Calculated properties

Task: estimate the r2SCAN meta-GGA result for a dilute Rh impurity in Ti6C2O (P4_2/mnm) (remark: it replaces Ti).
Answer: solution enthalpy at the solid solubility limit 2.90 eV and volume difference relative to the pure host -1.0 Å³ per solute atom

Task: estimate the r2SCAN meta-GGA result for a dilute Ru impurity in beta-Mn3Al9Si (remark: it replaces Mn).
Answer: solution enthalpy at the solid solubility limit 0.35 eV and volume difference relative to the pure host 3.4 Å³ per solute atom

Task: estimate the r2SCAN meta-GGA result for a dilute substitutional O impurity at the B site (OB) in Ru4Al3B2 (P4/mmm).
Answer: solution enthalpy at the solid solubility limit 4.81 eV and volume difference relative to the pure host 5.3 Å³ per solute atom

Task: estimate the r2SCAN meta-GGA result for a dilute Ni solute in gamma-TiAl (P4/mmm) (remark: it replaces Al).
Answer: solution enthalpy at the solid solubility limit 0.39 eV and volume difference relative to the pure host -4.6 Å³ per solute atom